First-principles data

Task: estimate the r2SCAN result for B6C15Li2N3 (#189).
Answer: ρ_calc 2.00 g/cm^3, energy relative to the most stable decomposition products 79 meV/atom, cohesive energy 6.84 eV atom⁻¹ and DOS(EF) 0.13 per eV per atom

Q: What does r2SCAN give for Cu3Nd3Sb4 (#220)?
A: The ΔEf is -0.89 eV atom⁻¹.

Q: What does r2SCAN give for KAgHfTe2S (Pnma) (elements: metals)?
A: The lowest E_f (antisite pair) is 1.61 eV.

Task: estimate the r2SCAN result for the (12-32) surface of As6SiZr7 (#148).
Answer: WF 3.71 eV

Task: estimate the HSE06 result for K2GeTeS2 (C2/m).
Answer: calculated smallest direct gap 2.43 eV and calculated band gap with SOC 2.12 eV

Task: estimate the r2SCAN result for K2Pd3S4 (Fmmm).
Answer: net magnetization 0.00 μ_B/atom

Q: What does PBEsol give for the (10-11) surface of Co3SiW2 (#194) (non-spin-polarized)?
A: The E_surf is 3.35 J m⁻².

Q: What does r2SCAN give for the (100) surface of Au3BaGa4 (#123)?
A: The E_surf is 0.76 J m⁻².